First-principles data

Formula & Symmetry & Case & Method & Remark & Result \\
\hline
Cu$_2$ZnHfS$_4$ & P-42m & - & DFT-LDA & - & volume 18.7 Å^3/atom \\
FeAlF$_6$ & P-31c & - & PBEsol+DMFT & - & maximum dynamically screened moment of a d shell in the paramagnetic state 4.814 Bohr magnetons; largest unscreened (instantaneous) d-shell local moment 4.831 Bohr magnetons \\
(10-11) Ce$_2$N$_2$Se surface & P-3m1 & 15.1 Å thick layer & HSE06 hybrid DFT & - & theoretical E$_g$^dir 1.601 eV \\
AgBC4N4 & P-43m & Zr substituting for Ag, 1 in 4 & DFT (PBEsol) & - & total spin moment per cell 1 Bohr magnetons; maximum local spin moment 0.255 Bohr magnetons \\
(100) ordered Mg$_{0.5}$Zn$_{0.5}$O surface & P-4m2 & 11.3 Å thick layer & r2SCAN+D3(BJ)-ATM & - & E$_{surf}$ 1.47 J/m^2 \\
Sr$_2$CaSbBr$_3$ & P4/mmm & neutral Sr-on-Ca antisite defect ($\mathrm{Sr_{Ca}}$), 28-atom host supercell & HSE06 hybrid DFT & - & theoretical largest energy gap near the Fermi level 2.236 eV; theoretical ε(lowest unoccupied) − ε(highest occupied) 2.236 eV \\
NaLiMnIBr$_3$ & P1 & - & r2SCAN meta-GGA & - & magnetization M 0.71 μB per atom \\
ordered In$_{0.5}$Ga$_{0.5}$S & P6$_3$mc & two-dimensional (2D) nanosheet, 1 monolayer & PBEsol+D3(BJ) & doubtful & valence band maximum below the vacuum level 6.52 eV \\
Ca5LaAg4Ga2 & I4mm & far pair & SevenNet-l3i5 (machine-learned potential) & - & E$_{int}$ of the pair (< 0 for attraction) -0.267 eV \\
(100) Ga$_4$AlN$_3$P$_2$ surface & C2 & 15.4 Å thick layer & HSE06 hybrid DFT & - & valence band maximum below the vacuum level 5.83 eV \\
calcium tin nitride CaSnN2 & R-3m & (11-20) surface plane, 13.2 Å thick & vdW-DF3-opt2 & - & valence band maximum below the vacuum level 4.08 eV \\
beta2-ThNa2F6 & - & substitutional oxygen on the fluorine site (3-fold site), 1 of 18 replaced & DFT (PBEsol) & - & substitutional energy 4.18 eV \\
Cu3NbS3Se & R3m & neutral Nb vacancy, 32-atom cell & AM05 & - & total spin moment per cell 1 Bohr magnetons; maximum local spin moment 0.106 Bohr magnetons \\
LaZn3N3 & P63/mmc & neutral Zn vacancy (3-fold site), 42-atom cell, from the pure elements & r2SCAN meta-GGA & - & formation enthalpy 3.59 eV \\
BeCd$_3$Te$_4$ & I-42m & - & MACE-MPA-0 (machine-learned potential) & - & formation energy per atom -0.44 eV/atom \\
Ag$_2$ZnSnS$_3$Te & P1 & - & DFT (PBEsol) & - & theoretical ε(lowest unoccupied) − ε(highest occupied) 0.000 eV \\
SrCaF2 & R-3m & (10-10) surface, 11.8 Å film & DFT (PBEsol) & - & E$_{surf}$ 0.56 J/m^2 \\
TiNb$_3$S$_8$ & P-3m1 & - & PET-MAD-S 1.6 (machine-learned potential) & doubtful: it includes the strain energy of another functional's geometry & formation energy per atom -1.28 eV/atom \\
Sc8Sn3GeSe4 & R-3m & - & DFT-LDA & doubtful: it includes the strain energy of another functional's geometry & energy relative to the composition-weighted average of Sc$_2$GeSe and Sc$_2$SnSe in their R-3m forms 16.90 meV atom⁻¹ \\
(110) CrRu$_5$Al$_4$ surface & P4/mmm & 8.4 Å thick layer & PBEsol+DMFT & - & maximum dynamically screened moment of a d shell in the paramagnetic state 2.660 Bohr magnetons; largest unscreened (instantaneous) d-shell local moment 3.168 Bohr magnetons \\
Zn$_6$S$_2$SeTe$_3$ & Cm & neutral missing Te atom ($\mathrm{v_{Te}}$) (site 3 of 3), 36-site supercell, all Δμ = 0 relative to the elemental phases & optB86b-vdW & doubtful: it includes the strain energy of another functional's geometry & formation enthalpy 2.51 eV \\
K$_2$AcBiSe$_4$ & P2/m & - & r2SCAN meta-GGA & - & a 7.660 Å; length of lattice vector b 4.440 Å; unit cell dimension c 8.096 Å \\
HfZr$_2$N & R-3m & - & PET-OMat-S (machine-learned potential) & - & single-crystal elastic constant C44 31.29 GPa; Poisson's ratio (Hill) 0.316; aggregate compressional wave velocity V$_P$ 4.622 km s⁻¹; transverse acoustic velocity v$_T$ in polycrystalline form 2.396 km s⁻¹; θ$_D$ from the mean sound velocity 304.6 K \\
(001) CaPtGa$_2$ surface & Cmcm & 3.5 Å thick layer & BEEF-vdW & - & work function 3.77 eV \\